HSE06 predicts that a Cr-for-Ti substitution in rutile (TiO₂) (charge 0, spin 1, about C2 symmetry, nucleus: Ti with 6 O at 1.92 to 2.05 Å, 3.52 Å from the atom with the most spin, mean of 4 alike) (remark: hardly checked against measurements for such a metal) has a ⁴⁷Ti isotropic hyperfine coupling constant of -0.62 MHz and a ⁴⁷Ti anisotropic hyperfine coupling b (A∥ = a + 2b) of -0.17 MHz.
PBEsol on HSE06 geometries gives a Ti-for-Hf substitution paired with a Mg-for-Hf substitution in ferroelectric orthorhombic HfO₂ (charge -1, spin 1/2, about C1 symmetry, nucleus: Ti with 7 O at 1.78 to 2.52 Å, part of the defect, 3.53 Å from the atom with the most spin) (remark: transition-metal guests' couplings missed their lab check; this charge is never the stable one; the electron may be partly the host's own) a ⁴⁷Ti isotropic hyperfine coupling constant of 0.07 MHz and a ⁴⁷Ti anisotropic hyperfine coupling b (A∥ = a + 2b) of -0.07 MHz.